Computed values

Formula; Symmetry; Case; Theory; Remark; Result
double perovskite Pb2ScSbO6; -; -1.5% biaxial strain in the (111) plane, other dimensions held; SevenNet-l3i5 (machine-learned potential); doubtful: the cells may differ in a second way, such as a distortion that only some of them made, so their differences needn't come from the stated change; "strain energy Es 6.918 meV per atom; avg. in-plane stress (+ = tension) -5.655 GPa"
Ga2Al2N3As; Pm; -2% uniaxial strain along [100]; PET-OMAD-S (machine-learned potential); -; "strain energy Es 3.437 meV per atom; uniaxial stress (tension positive) -4.148 GPa"
ordered HfSnS3.5Se0.5; Cm; +3% uniaxial strain along [001], other dimensions held; SevenNet-l3i5 (machine-learned potential); -; "strain energy Es 4.098 meV per atom; uniaxial stress (tension positive) 1.716 GPa"
ordered In0.5Al0.5As0.5Sb0.5; Pmm2; +3.6% uniaxial strain along [001]; vdW-DF-cx; -; "strain energy Es 5.973 meV per atom; uniaxial stress (tension positive) 1.850 GPa"